DFT results

compound; case; functional; remark; result
OH-terminated amorphous HfO2 (6.7 OH nm⁻²); "reaction [C4H10N]* + HfCp(NMe2)3 → NMe2* + [C4H10N]Hf(C5H5)(NMe2)2 (HfCp(NMe2)3 = (cyclopentadienyl)tris(dimethylamido)hafnium) at a full inhibitor layer of butylamine (bound by BuNH2 + OH* → C4H10N* + H2O; 4.2 per nm²), less one molecule per cell,, lateral cell area: 1.19 nm²"; HSE06-D3(BJ)//r2SCAN+rVV10; "not checked against measurements; from a constrained structure, not a true saddle; one patch of a glass that a learned potential made; the constraint may raise the top"; "TS energy relative to separated reactants 0.62 eV; reaction barrier from the adsorbed state 1.48 eV"
bare W(110); "reaction [CH3O3S]* + MoCl5 → Cl* + [CH3O3S]MoCl4* at a full inhibitor layer of methanesulfonic acid (bound by MeSO3H → CH3SO3* + ½ H2; 6.1 per nm²), 1.48 nm² cell"; optB88-vdW//r2SCAN+rVV10; "not checked against measurements; from a constrained structure, not a true saddle"; TS energy relative to separated reactants 2.74 eV
amorphous Al2O3 with 7.2 OH per nm²; reaction OH* + benzotriazole → C6H4N3* + H2O, 1.11 nm² cell; ωB97M-V//r2SCAN+rVV10; "r2SCAN+rVV10 missed its lab check on barriers; a higher saddle may lie on the way; one patch of a glass that a learned potential made; other bonds change too; the slab has a lower form"; TS energy relative to separated reactants -0.95 eV
amorphous Si3N4 with 4.3 NH2 and 4.3 NH per nm²; "reaction [C7H5O2]* + MoO2Cl2 → Cl* + [C7H5O2]MoO2Cl at a full inhibitor layer of benzoic acid (bound by PhCOOH + NH2* → C7H5O2* + NH3; 4.3 per nm²), less one molecule per cell,, 1.16 nm² cell"; HSE06-D3(BJ)//r2SCAN+rVV10; "not checked against measurements; from a constrained structure, not a true saddle; its edge-sharing tetrahedra may be unusually reactive; one patch of a glass that a learned potential made; the slab has a lower form; the true top may be higher"; "TS energy relative to separated reactants 0.69 eV; reaction barrier from the adsorbed state 1.45 eV"
methylated amorphous SiO2 as a model for SiOCH, with 2.8 Si–CH3 nm⁻² and 1.4 OH nm⁻²; "reaction [C4H11O3Si]* + Ru(tmm)(CO)3 → [C4H11O3Si]Ru(tmm)(CO)2* + CO (Ru(tmm)(CO)3 = tricarbonyl(trimethylenemethane)ruthenium) at a full inhibitor layer of butyltrihydroxysilane (bound by Si(nBu)(OH)3 → SiC4H11O3* + H*; 2.8 per nm²), lateral cell area: 1.45 nm²"; rev-vdW-DF2//r2SCAN+rVV10; "not checked against measurements; an unconfirmed saddle; one patch of a glass that a learned potential made; the slab may have a lower form"; "TS energy relative to separated reactants 1.34 eV; reaction barrier from the adsorbed state 1.89 eV"
bare Ru(0001); "reaction [C4H10O3P]H* + Hf(NMe2)4 → [C4H10O3P]Hf(NMe2)3* + HNMe2 (Hf(NMe2)4 = tetrakis(dimethylamido)hafnium) at a full inhibitor layer of butylphosphonic acid (bound by BuPO3H2 → PC4H10O3* + ½ H2; 5.7 per nm²), 1.57 nm² cell"; optB88-vdW//r2SCAN+rVV10; "not checked against measurements; a lower path may exist; from a constrained structure, not a true saddle; the reference layer relaxed to a lower form"; "TS energy relative to separated reactants 5.11 eV; reaction barrier from the adsorbed state 5.96 eV"
bare TiN(100); "reaction RuCp2 → C10H9Ru* + H* (by C-H scission, on the surface's metal atoms; RuCp2 = bis(cyclopentadienyl)ruthenium) at a full inhibitor layer of acetic acid (bound by AcOH → C2H3O2* + ½ H2; 5.6 per nm²), less one molecule per cell,, 1.78 nm² cell"; optB88-vdW//r2SCAN+rVV10; "not checked against measurements; from a constrained structure, not a true saddle"; "TS energy relative to separated reactants 0.36 eV; reaction barrier from the adsorbed state 1.59 eV; transition-state energy difference between the inhibited and uninhibited surfaces (inhibited − uninhibited, each at its best site) -0.31 eV"